formula	space group	functional	remark	SnSi₂O₆–SnGe₂O₆ mixing energy (C2 endmembers as reference) [meV per atom]
SnSiGeO₆	P1	HSE06	doubtful: it includes the strain energy of another functional's geometry	3.451